DFT results

With HSE06, we obtain for KNa7O4 in Imm2, #44 a mean separation ⟨d⟩ between sodium and its 3 closest neighbors of 2.312 angstrom.